PBE+D3(BJ) gives TaMoS2Se2 (P3m1) an average DOS within approximately ±0.4 eV of the Fermi level of 0.357 states/eV per atom.
r2SCAN predicts that P incorporated on the C sublattice (next to 6 Nb) in trigonal TiNb$_3$Al$_2$C$_2$ (P3m1, trigonal) (substituted fraction x = 1/8) has an average DOS within approximately ±0.4 eV of the Fermi level of 0.389 states/eV per atom.
PBE predicts that monoclinic Ga$_2$AlN$_2$Sb (Cm, monoclinic) has an average DOS within approximately ±0.4 eV of the Fermi level of 0.159 states/eV per atom.
LDA predicts that a neutral H interstitial defect in Zr$_2$CS MAX phase (supercell size: 32 atoms) has an average DOS within approximately ±0.4 eV of the Fermi level of 0.247 states/eV per atom.
LDA predicts that As substituting for N in rock-salt TiN (Fm-3m) (1 in 16) has an average DOS within approximately ±0.4 eV of the Fermi level of 0.416 states/eV per atom.
PBEsol gives a neutral B vacancy in hexagonal MnB$_2$ (P6/mmm, hexagonal) (supercell size: 24 atoms) an average DOS within approximately ±0.4 eV of the Fermi level of 0.338 states/eV per atom, a total spin moment per cell of 0.001 μB and a max. atomic spin moment m$_s$ of 1.994 μB.
PBE gives CsCl-type ScRu (remark: doubtful) an average DOS within approximately ±0.4 eV of the Fermi level of 0.838 states/eV per atom.
PBE gives Sb substituting for Sn in Nb2CSn MAX phase (P63/mmc) (25% Sb) an average DOS within approximately ±0.4 eV of the Fermi level of 0.498 states/eV per atom.
r²SCAN+rVV10 predicts that a neutral Pt vacancy (next to 4 Cu and 8 Pt) in CuPt (P4/mmm) (24-atom cell) has an average DOS within approximately ±0.4 eV of the Fermi level of 0.685 states/eV per atom.
PBE gives Cd incorporated on the Cu sublattice in tetragonal PtCuAl$_4$ (P4/mmm, tetragonal) (substituted fraction x = 1/4) an average DOS within approximately ±0.4 eV of the Fermi level of 0.335 states/eV per atom.
PBEsol predicts that Zn substituting for Pt (site 2 of 2) in TaPt3 (Pmmn) (4.17% Zn) has an average DOS within approximately ±0.4 eV of the Fermi level of 0.490 states/eV per atom.
PBEsol gives orthorhombic ThNi$_2$B$_2$C (Fmmm, orthorhombic) an average DOS within approximately ±0.4 eV of the Fermi level of 0.506 states/eV per atom.
GFN1-xTB (tight binding) predicts that SnGe7Si2 (R3m) has an average DOS within approximately ±0.4 eV of the Fermi level of 0.081 states/eV per atom.
PBE gives Zn incorporated on the Al sublattice (site 1 of 6) in orthorhombic Ta$_2$NbWAl$_{12}$ (Pmmm, orthorhombic) (substituted fraction x = 1/24) an average DOS within approximately ±0.4 eV of the Fermi level of 0.187 states/eV per atom.
rev-vdW-DF2 gives HfNbTi2O8 (P422) (remark: doubtful: a missing or small moment may come from starting with too little spin, or none) an average DOS within approximately ±0.4 eV of the Fermi level of 0.376 states/eV per atom, an electron spin polarization in an energy window around E$_F$ of 26.06 % and a max. atomic spin moment m$_s$ of 0.176 μB.
PBE predicts that a neutral La vacancy in monoclinic LaPt$_3$Si (Pm, monoclinic) (supercell size: 30 atoms) has an average DOS within approximately ±0.4 eV of the Fermi level of 0.389 states/eV per atom.
PBE+D3(BJ) predicts that NbSnSe4 (P-3m1) has an average DOS within approximately ±0.4 eV of the Fermi level of 0.342 states/eV per atom.
PBEsol predicts that Zn substituting for Al (next to 10 Al and 3 Co) in Co2Al5 (P63/mmc) (1 in 20) (remark: doubtful: the average over energy may be far from the value at the Fermi level itself, and can even change the other way) has an average DOS within approximately ±0.4 eV of the Fermi level of 0.367 states/eV per atom.
LDA (VWN) gives hexagonal Ti$_3$Co$_3$Si$_2$Ge (P$\bar{6}$, hexagonal) an average DOS within approximately ±0.4 eV of the Fermi level of 0.794 states/eV per atom and a max. atomic spin moment m$_s$ of 0.000 μB.
PBE+rVV10L predicts that ReO3-type MoO$_3$ (Pm$\bar{3}$m, cubic) (remark: doubtful) has an average DOS within approximately ±0.4 eV of the Fermi level of 0.194 states/eV per atom.
rev-vdW-DF2 gives SnGeCSi9 (Cm) an average DOS within approximately ±0.4 eV of the Fermi level of 0.112 states/eV per atom.
WC predicts that cubic TaRu$_3$ (Pm$\bar{3}$m, cubic) has an average DOS within approximately ±0.4 eV of the Fermi level of 1.112 states/eV per atom.
r2SCAN gives Zn substituting for Al in AlBNSb (R3m) (14.3% Zn) an average DOS within approximately ±0.4 eV of the Fermi level of 0.090 states/eV per atom.
LDA gives a neutral O interstitial in ZrTiN2 (R-3m) (32-atom cell) an average DOS within approximately ±0.4 eV of the Fermi level of 0.321 states/eV per atom.
LDA gives cubic Sc$_6$B$_2$TlSn (Fm$\bar{3}$m, cubic) an average DOS within approximately ±0.4 eV of the Fermi level of 0.540 states/eV per atom, a modulus of rigidity (Hill average) of 69.74 GPa, an E$_{VRH}$ of 166.3 GPa, a Poisson's ratio (Voigt–Reuss–Hill average) of 0.192, a longitudinal sound velocity v$_l$ (polycrystalline) of 5.839 km/s and a shear sound speed (polycrystalline) of 3.604 km/s.
PBEsol predicts that trigonal MnNiSeTe (P3m1, trigonal) has an average DOS within approximately ±0.4 eV of the Fermi level of 0.590 states/eV per atom, an electron spin polarization in an energy window around E$_F$ of 13.02 % and a max. atomic spin moment m$_s$ of 3.652 μB.
PBE gives neutral antisite Co on the Ti sublattice in tetragonal Ti$_2$IrCo (P4/mmm, tetragonal) (supercell size: 32 atoms) an average DOS within approximately ±0.4 eV of the Fermi level of 0.825 states/eV per atom.
revPBE predicts that Ga incorporated on the Zn sublattice in rhombohedral ZnSiAs$_2$ (R3m, rhombohedral) (substituted fraction x = 1/7) has an average DOS within approximately ±0.4 eV of the Fermi level of 0.163 states/eV per atom.
SCAN gives Ta incorporated on the Zr sublattice in D023 ZrAl$_3$ (25% Ta doping) an average DOS within approximately ±0.4 eV of the Fermi level of 0.262 states/eV per atom.
LDA predicts that Al incorporated on the Sn sublattice in trigonal SnGeSe$_4$ (P$\bar{3}$m1, trigonal) (substituted fraction x = 1/4) has an average DOS within approximately ±0.4 eV of the Fermi level of 0.378 states/eV per atom.
r2SCAN gives MgHf2N3I (P4/mmm) an average DOS within approximately ±0.4 eV of the Fermi level of 0.193 states/eV per atom.
PBE+D3(BJ) gives W3MoSTe7 (Pm) an average DOS within approximately ±0.4 eV of the Fermi level of 0.316 states/eV per atom.